Calculations on a Hf atom (bonded to 6 O at 2.03 to 2.36 Å; 3.1 Å from the defect's centre; 0.5 Å into the amorphous HfO2 from the interface) at an O vacancy with added N (charge +4; spin moment 1 μB; 0.3 Å into the amorphous In2O3 from the interface) in a stack of amorphous HfO2 on amorphous In2O3 with r2SCAN ΔSCF on HSE06 geometries (remark: atoms' shifts narrowly missed their lab check; one small model of the interface; the mean of any spin-split line; includes a wider rearrangement of the stack; atoms move off their sites; the frozen core made Hf's shifts 21% too large in test molecules) yield a core-level Hf 4f binding-energy shift (relative to the same atom without the defect) of 0.65 eV. With r2SCAN ΔSCF on HSE06 geometries, we obtain for a Hf atom (bonded to 1 H at 1.83 Å and 6 O at 2.05 to 2.38 Å; bonded to the added H; 0.1 Å into the amorphous SiO2 from the interface) at interstitial H (charge -1; 1.8 Å into the amorphous SiO2 from the interface) in a stack of amorphous HfO₂ film on amorphous SiO₂ (remark: atoms' shifts narrowly missed their lab check; one small model of the interface; the frozen core made Hf's shifts 21% too large in test molecules; includes this model's interface dipole) a core-level Hf 4f binding-energy shift (relative to the mean line inside the amorphous HfO2 without the defect) of -0.18 eV. Calculations on a hafnium substitutional on gallium neighboring the gallium vacancy (Hf_Ga–V_Ga) in β-gallium oxide in C2/m (charge -2, on the Ga site with 4 O at 1.84 to 1.87 Å, atom: Hf with 6 O at 2.04 to 2.08 Å, part of the defect) with HSE06 ΔSCF on r2SCAN geometries (remark: such values missed their lab check, which had only other elements; the frozen core may make Hf's shifts 10 to 20% too large) yield a core-level Hf 4f binding-energy shift (relative to Hf on Ga's site at charge +1) of -1.76 eV. Calculations on a Hf atom (bonded to 5 O at 1.97 to 2.16 Å; 2.1 Å from the defect's centre; 3.2 Å into the amorphous HfO2 from the SiO2/HfO2 interface nearest the channel's upper face) at an O vacancy (charge 0; 2.9 Å into the amorphous HfO2 from the SiO2/HfO2 interface nearest the channel's upper face) in a stack of HfO₂/SiO₂ (IL)/Si(110) with PBEsol ΔSCF on HSE06 geometries (remark: atoms' shifts narrowly missed their lab check; one small model of the interface; a final state kept from drawing electrons into an empty level; the frozen core made Hf's shifts 21% too large in test molecules) yield a core-level Hf 4f binding-energy shift (relative to the mean line inside the amorphous HfO2 without the defect) of -0.48 eV, an initial-state part of the Hf 4f shift (relative to the mean line inside the amorphous HfO2 without the defect) of -0.15 eV and a final-state (screening) part of the Hf 4f shift (relative to the mean line inside the amorphous HfO2 without the defect) of -0.33 eV. With HSE06 ΔSCF, we obtain for a Hf atom (bonded to 5 O at 1.94 to 2.16 Å; 2.3 Å from the defect's centre; 1.1 Å into the orthorhombic Hf0.5Zr0.5O2 from the interface) at an O vacancy (charge 0; 0.6 Å into the amorphous SiO2 from the interface) in a stack of orthorhombic Hf0.5Zr0.5O2(100) on amorphous SiO2 (remark: atoms' shifts narrowly missed their lab check; one small model of the interface; the alloy is an ordered stand-in; includes a wider rearrangement of the stack; the frozen core made Hf's shifts 21% too large in test molecules) a core-level Hf 4f binding-energy shift (relative to the same atom without the defect) of -0.49 eV. With HSE06 ΔSCF, we obtain for a Hf atom (bonded to 5 O at 1.90 to 2.12 Å; 2.2 Å from the defect's centre; 1.6 Å into the amorphous HfO2 from the interface) at an O vacancy (charge +2; 0.5 Å into the amorphous In3GaZn2O8 from the interface) in a stack of amorphous HfO₂ film on amorphous In₃GaZn₂O₈ (remark: atoms' shifts narrowly missed their lab check; one small model of the interface; includes a wider rearrangement of the stack; the frozen core made Hf's shifts 21% too large in test molecules) a core-level Hf 4f binding-energy shift (relative to the same atom without the defect) of 0.59 eV. Calculations on F on O's site next to Hf on Zr's site in monoclinic ZrO2 in P21/c (charge +1, on the O site with 3 Zr at 2.05 to 2.16 Å, atom: Hf with 6 O at 2.04 to 2.22 Å and 1 F at 2.15 Å, part of the defect) with PBEsol ΔSCF on r2SCAN geometries (remark: such values missed their lab check, which had only other elements; the frozen core may make Hf's shifts 10 to 20% too large) yield a core-level Hf 4f binding-energy shift (relative to Hf on Zr's site at charge 0) of 0.37 eV.